At the LDA on r2SCAN+rVV10 geometries level, a free-standing (101) film of 8 cation layers cut from polar orthorhombic (Pca21) HfO2 (polar axis c, with 1 × (F⁻ added on the positive face and H⁺ added on the negative face) per 36 Å² cell) (remark: not checked against measurements; sensitive to the arrangement of H) shows a vacuum level at the polarization's positive face minus that at its negative face of 0.83 eV.
According to HSE06 on r2SCAN+rVV10 geometries, an unsupported (001) nanosheet comprising 6 cationic layers of orthorhombic Pca21-ZrO2 (polar along c, added F⁻/H⁺ ion pairs at 1 per 27 Å² cell, anion on the positive face and cation on the negative) (remark: not checked against measurements; sensitive to the arrangement of H) has a vacuum level at the polarization's positive face minus that at its negative face of -0.19 eV.
At the r2SCAN+rVV10 level, a free-standing (001) film of 2 cation layers cut from polar orthorhombic (Pca21) Hf0.5Zr0.5O2 (polar axis c, Hf and Zr in alternate planes, with 2 H2O taken up on each face and 1 × (H⁺ taken off on the positive face and H⁺ added on the negative face) per 26 Å² cell) (remark: not checked against measurements; sensitive to the arrangement of H) shows a vacuum level at the polarization's positive face minus that at its negative face of -0.18 eV.